First-principles data

Formula	Symmetry	System	Method	Remark	Workfunction [eV]
CuIrTi₄	P4/mmm	(110)-oriented surface, 8.5 Å slab	HSE03	-	4.1
Ni3AuBi8	R-3	(0001) surface, 11.2 Å film	SG4	doubtful: the cells may differ in a second way, such as a distortion that only some of them made, so their differences needn't come from the stated change	3.9
MgY3Ir2	P4/mmm	(101) surface, 9.9 Å film	HSE03	-	3.5
WTaS₂Se₂	-	Br_Se (next to 1 Ta and 2 W) in a sheet, on 1 of 12 sublattice sites	HSE	doubtful	5.9